DFT results

According to HSE06 ΔSCF on r2SCAN+rVV10 geometries, a surface Zr atom (bonded to 6 O, and to I of the adsorbate; 1.4 Å below the adsorbate-free surface's top heavy atom; one of 4 alike) beside reacted TiI4 (split into I3Ti (on O and Zr) and I (on Zr)) on bare monoclinic ZrO2(-111) (coverage 0.75 per nm²) (remark: its lab check passed, but had no case like this; other products may be lower; less sure for a transition metal in a compound) has a Zr 3d5/2 chemical shift referenced to the substrate's own Zr 3d5/2 line of 0.06 eV.
According to HSE06 ΔSCF on r2SCAN+rVV10 geometries, a Zr atom (in a molecule with no bond to the surface; bonded to 4 N) of intact adsorbed Zr(NMe2)4 on β-Si3N4 (0001) with surface densities of 6.0 nm⁻² for NH2 and 6.0 nm⁻² for NH (coverage = 0.67/nm2) (remark: not checked against measurements; less sure for a transition metal in a compound) has a Zr 3d5/2 CLS relative to Zr bonded to 4 N in gaseous TDMAZ of -0.60 eV.
According to PBEsol ΔSCF on r2SCAN+rVV10 geometries, a Zr atom (bonded to 4 Cl, and to 2 N of the surface) of intact adsorbed ZrCl4 on bare (10-10) face of GaN (coverage = 1.01/nm2) (remark: not checked against measurements; less sure, as electrons probably drifted into a level that the hole pulls down; less sure for a transition metal in a compound) has a Zr 3d5/2 CLS relative to Zr coordinated to 4 Cl in an isolated ZrCl4 molecule of -2.16 eV.